First-principles data

HSE06 run on Cu2In2S3Te (space group C2), Ag substituting for Cu, 1 in 8 finished: theoretical widest band gap in the vicinity of the Fermi level = 1.092 eV, theoretical energy gap between occupied and unoccupied states = 1.092 eV